Computed values

* low-cristobalite SiO₂(101) with 4.9 single silanol groups per square nanometre, reaction O-Ta(NMe2)4* + H → O-Ta(NMe2)3(NMeCH2)* + H2 (hydrogen abstraction by a radical; following O-H* + Ta(NMe2)5 → O-Ta(NMe2)4* + HNMe2; the grafted Ta is bonded to one O of the surface), cell cross-section 1.63 nm² parallel to the surface: r2SCAN+rVV10 zero-point vibrational contribution to the activation energy out of the adsorbed precursor state -0.05 eV, change in the transition-state energy on including ZPE, versus separated reactants -0.05 eV, zero-point energy correction to the adsorption energy before reaction 0.01 eV, ZPE contribution to the overall reaction energy, with reactants and products both at infinite separation -0.08 eV
* Si(110), with one H on each top Si atom, etch step (*Si)(*SiH)SiF2 + H2O(g) → (*SiH)SiF2(OH) + *SiH (H2O breaking the Si-Si back bond; once the site has reacted with 1 HF), 1.25 nm² cell: r2SCAN+rVV10 barrier ZPE correction (referenced to the adsorbed initial state) 0.02 eV, transition-state ZPVE relative to that of the separated reactants 0.07 eV, ZPE correction to the reactant adsorption energy 0.05 eV, zero-point energy difference, product minus isolated reactants 0.01 eV